{"formula": "C6H6AlIO2", "sg": "P-1", "xc": "rVV10", "remark": "doubtful", "CBM effective mass [m_e]": 3.24}
{"formula": "super-tetragonal bismuth ferrite", "case": "uniaxial strain ∥ [110]: +2.4%", "xc": "B3PW91", "highest spin moment of any atom [Bohr magnetons]": 4.029, "lab value": "unstrained BiFeO3 (perovskite, R3c): ordered moment = 3.7 μB (for Fe, neutron diffraction)"}
{"formula": "trigonal diiron silicide (Fe2Si)", "sg": "P-3m1", "case": "uniaxial strain ∥ [0001]: -1.6%", "xc": "HSE06", "magnetic moment [Bohr magnetons per atom]": 1.43}
{"formula": "tetragonal ordered Cs0.5Na0.5Br", "sg": "P4/nmm", "case": "(001) plane strained biaxially by +0.75%", "xc": "r2SCAN", "remark": "doubtful: the cell isn't fully relaxed", "directional harmonic mean hole mass ⟨1/mh*⟩⁻¹ [m_e]": 1.395, "energy relative to the unstrained structure [meV per atom]": 0.575, "mean biaxial stress (tension positive) [GPa]": 0.307}
{"formula": "Cu6Fe2ZrS8", "sg": "P-4m2", "xc": "PBEsol", "remark": "not the ground state; doubtful: the average over energy may be far from the value at the Fermi level itself, and can even change the other way", "DOS near EF (about ±0.4 eV) [states/eV per atom]": 0.471}
{"formula": "monoclinic NbSnTe4", "sg": "C2/m", "xc": "r²SCAN+D3(BJ)", "mean distance between the tellurium site and the 3 closest atoms [Å]": 2.896}
{"formula": "β-diniobium carbide", "case": "uniaxial strain ∥ [11-20]: -2%", "xc": "PBEsol", "DOS near EF (about ±0.2 eV) [states/eV per atom]": 0.440, "energy relative to the unstrained structure [meV per atom]": 5.845, "uniaxial normal stress (compression negative) [GPa]": -6.477}
{"formula": "51R-silicon carbide", "xc": "GFN1-xTB (tight binding)", "CBM effective mass [m_e]": 0.60, "lab value": "SiC (phase not stated): electron mass = 0.6 m_e"}
{"formula": "tetragonal sodium antimony disulfide (NaSbS2)", "sg": "P4/mmm", "xc": "r2SCAN", "calculated density [g/cm3]": 4.071, "avg. NN distance rNN [Å]": 2.696, "lattice constant a [Å]": 3.975, "lattice parameter c [Å]": 5.391, "shortest Na–X distance (X any atom) [Å]": 2.696, "lab value": "NaSbS2 (β, NaCl type, high-temperature modification, Fm-3m): density = 3.6 g/cm³ (X-ray density)"}
{"formula": "Co3CuAl2", "sg": "P3m1", "case": "at 4.5 GPa", "xc": "r2SCAN", "remark": "doubtful", "atomic volume [A^3/atom]": 11.8}
{"formula": "calcium carbide-III", "sg": "C2/m", "xc": "PBEsol", "calculated energy band gap [eV]": 2.05}
{"formula": "monoclinic HfZr3Ni2Ge2Si2", "sg": "Cm", "case": "(010) plane strained biaxially by -1.5%", "xc": "PBEsol", "remark": "doubtful: the average over energy may be far from the value at the Fermi level itself, and can even change the other way", "DOS near EF (about ±0.2 eV) [states/eV per atom]": 0.545}